Computed values

PBEsol run on cubic RbCs2As (Fm-3m) finished: CBM effective mass = 0.16 m_e
rVV10 run on monoclinic SnTi2S6 (C2/m) finished: CBM effective mass = 0.76 m_e
r2SCAN-L run on CaZnO2 (P-4m2) finished: CBM effective mass = 0.28 m_e
PBEsol run on rhombohedral LuScAl2O6 (R3) (remark: doubtful) finished: CBM effective mass = 3.72 m_e
r2SCAN run on Ba2AlNbO6 (Fm-3m) (remark: doubtful) finished: CBM effective mass = 1.08 m_e
rMS-RPBEl run on SrMg3SnN4 (Cm) finished: CBM effective mass = 0.18 m_e
BEEF-vdW run on tetragonal Ca2SeH2 (I4/mmm) (remark: doubtful) finished: CBM effective mass = 0.51 m_e
optB88-vdW run on Ti2Sn3S10 (P-3m1) finished: CBM effective mass = 0.98 m_e
r2SCAN run on cubic ScPdP (F-43m) finished: CBM effective mass = 1.00 m_e
r2SCAN+D3(BJ) run on monoclinic Sb4S2Te3Se (Pm) finished: CBM effective mass = 0.19 m_e
WC run on cubic LiMgZrAu (F-43m) (remark: doubtful: the gap is so narrow that the bands may be inverted) finished: CBM effective mass = 0.24 m_e
HSEsol run on BaSrTlTaO6 (F-43m) finished: CBM effective mass = 0.37 m_e